{"compound": "monoclinic MgTe9", "space_group": "C2", "system": "temperature: 600, bands: hse06, carriers: holes, doping: 19", "method": "AMSET without the carriers' screening of phonons (r2SCAN's bands fitted to HSE06's, with spin-orbit coupling)", "thermoelectric power from AMSET for 10¹⁹ holes/cm³ at 600 K [uV/K]": 318, "AMSET power factor S²σ at optimal hole doping at 600 K [μW/(cm K²)]": 6.2, "maximum p-type power factor along the best axis at 600 K from AMSET [μW/(cm K²)]": 7.7, "p-type power factor anisotropy at 600 K (AMSET, best-axis peak over worst-axis value at the same doping)": 2.2, "p-type zT_max at 600 K for an assumed κ_lat": 0.32}
{"compound": "monoclinic ordered Sn0.5Si0.5Te", "space_group": "Cm", "method": "HSE06, on the structure from r2SCAN+rVV10", "electronic contribution to the relative permittivity at the HSE06 level": 42.75}
{"compound": "orthorhombic ReSmCs2N4", "space_group": "Pmn2_1", "method": "DFT-r2SCAN", "shear modulus μ [GPa]": 22, "tensile modulus [GPa]": 57}
{"compound": "Pd3Si2", "space_group": "Cmcm", "method": "DFT-r2SCAN", "density ρ [g/cm3]": 8.51, "cohesive energy (E_coh) [eV atom⁻¹]": 4.88, "density of states at the Fermi energy [per eV per atom]": 0.279}
{"compound": "tetragonal Sn2ZrO6", "space_group": "P4_2/mnm", "system": "temperature: 300", "method": "Boltzmann equation in r2SCAN", "average κ_L at 300 K (BTE, r2SCAN) [W/mK]": 25.07, "300 K lattice thermal conductivity (LTC) in the lowest-κ direction from r2SCAN Boltzmann transport calculations [W/mK]": 22.76, "lattice thermal conductivity anisotropy ratio κ_max/κ_min at 300 K (BTE, r2SCAN)": 1.30, "average relative linewidth ⟨Γ/ω⟩ at 300 K from the r2SCAN phonon Boltzmann equation [%]": 1.10, "relative coherence contribution to the lattice thermal conductivity at 300 K (BTE, r2SCAN) [%]": 2.00}
{"compound": "hexagonal Sn3Ca2Si3O11", "space_group": "P-6", "method": "r2SCAN+rVV10", "formation energy [eV atom⁻¹]": -2.67}
{"compound": "Hf(CN2)F2", "space_group": "P4/mmm", "method": "r2SCANh, of the electrons alone, at long wavelengths", "Δn": 0.990, "refractive index (RI)": 1.809}
{"compound": "hexagonal TiHfScB6", "space_group": "P-6m2", "system": "spin-orbit: if heavy", "method": "the Boltzmann equation for a metal (on r2SCAN's electron-phonon coupling, with PBEsol's spin-orbit correction)", "r2SCAN electron-phonon resistivity at 300 K, SOC-corrected where applicable [uOhm cm]": 6.75, "phonon-limited resistivity at 300 K along the most conductive direction (r2SCAN, with any spin-orbit correction) [uOhm cm]": 6.34, "resistivity anisotropy ρ_max/ρ_min (r2SCAN, with any spin-orbit correction)": 1.22, "electron mean free path λ at 300 K (r2SCAN, with any SOC correction) [nm]": 21.8, "τ_Drude (300 K, r2SCAN, SOC-corrected where applicable) [fs]": 27.3, "r2SCAN resistivity of a square wire of width 8 nm at 300 K, including any spin-orbit correction [uOhm cm]": 20.2}
{"compound": "tetragonal InHg2LiS4", "space_group": "I-42m", "method": "DFT-HSE06", "theoretical direct gap E_g^dir [eV]": 1.77, "theoretical E_g^SOC [eV]": 1.76, "density ρ [g/cm3]": 5.55, "E_compound − E_competing phases [meV/atom]": 2}
{"compound": "monoclinic SbAsTe3", "space_group": "C2/m", "method": "r2SCAN+rVV10", "incompressibility [GPa]": 26}
{"compound": "tetragonal Bi8SnGa4Zn6Rb4Sb4", "space_group": "I-42m", "method": "DFT-r2SCAN", "formation energy [eV atom⁻¹]": -0.23}
{"compound": "orthorhombic B2AsP", "space_group": "Pmn2_1", "method": "G0W0 with spin-orbit coupling", "theoretical bandgap energy [eV]": 1.95}
{"compound": "triclinic Sn3Co4LaSb9", "space_group": "P1", "method": "strained cells' levels (r2SCAN, without spin-orbit coupling)", "conduction-band deformation potential [eV]": 1.5}
{"compound": "tetragonal HfLi2Cs2O4(1 0 0) surface", "space_group": "P4_2/mcm", "method": "DFT-r2SCAN", "remark": "perhaps lowered by a distortion", "surface energy [J/m²]": 0.07}
{"compound": "orthorhombic silicon ditelluride (SiTe2)", "space_group": "Fdd2", "method": "DFT-r2SCAN", "formation energy [eV atom⁻¹]": -0.09}
{"compound": "tetragonal V3Cd2AgSr2O12", "space_group": "I4_1/acd", "method": "DFT-r2SCAN", "incompressibility [GPa]": 96}
{"compound": "InSn3As", "space_group": "Cc", "method": "r2SCAN+rVV10", "mean atomic volume [A^3/atom]": 32.3}
{"compound": "orthorhombic ReRb3O5(1 0 0) surface", "space_group": "P2_12_12_1", "method": "DFT-r2SCAN", "surface energy [J/m²]": 0.23}
{"compound": "cubic AgTe3", "space_group": "Im-3m", "method": "r2SCAN+rVV10", "formation energy [eV atom⁻¹]": -0.02}
{"compound": "trigonal Th2CH2", "space_group": "P-3m1", "system": "spin-orbit: if heavy", "method": "the Boltzmann equation for a metal (on r2SCAN's electron-phonon coupling, with PBEsol's spin-orbit correction)", "intrinsic (phonon-limited) resistivity ρ at 300 K [uOhm cm]": 19.18, "phonon-limited resistivity at 300 K along the most conductive direction (r2SCAN, with any spin-orbit correction) [uOhm cm]": 16.68, "resistivity anisotropy ρ_max/ρ_min (r2SCAN, with any spin-orbit correction)": 1.24, "electron mean free path λ at 300 K (r2SCAN, with any SOC correction) [nm]": 12.8, "τ_Drude (300 K, r2SCAN, SOC-corrected where applicable) [fs]": 20.0, "r2SCAN resistivity of a square wire of width 8 nm at 300 K, including any spin-orbit correction [uOhm cm]": 43.6}
{"compound": "orthorhombic Mo2O11P2", "space_group": "Fmm2", "method": "DFT-r2SCAN", "formation energy [eV atom⁻¹]": -2.16}
{"compound": "tetragonal BeRuSi(1 1 0) surface", "space_group": "I4mm", "method": "DFT-r2SCAN", "workfunction [eV]": 4.47}
{"compound": "hexagonal Ho2SrTe3", "space_group": "P6_3/mmc", "method": "DFT-r2SCAN", "formation energy [eV atom⁻¹]": -1.65}
{"compound": "tetragonal SnCo2Ti2Te", "space_group": "I-42d", "method": "DFT-HSE06", "theoretical bandgap energy [eV]": 1.35}